* CHCHCCHCH* fragmentation step giving CHCHCCH* + CH* on an Mo(110) slab: harmonic transition-state theory on RPBE//rev-vdW-DF2 log10 of the forward rate coefficient in s⁻¹ at 200 °C 7.2, log10 of the forward rate coefficient in s⁻¹ at 300 °C 8.2, log10 of the forward rate coefficient in s⁻¹ at 400 °C 9.0, log10 of the reverse rate constant in s⁻¹ at 300 °C, per site at unit coverages 1.1
* the reaction CH3C(C)CH2* → CH3C(C)CH* + H* on Ru(0001): harmonic transition-state theory on r2SCAN+rVV10//rev-vdW-DF2 (remark: the same calculation in rev-vdW-DF2 missed its lab check on barriers) log10 of the forward rate coefficient in s⁻¹ at 200 °C 10.6, log10 of the forward rate coefficient in s⁻¹ at 300 °C 11.0, log10 of the forward rate coefficient in s⁻¹ at 400 °C 11.4, log10 of the reverse rate constant in s⁻¹ at 300 °C, per site at unit coverages 7.6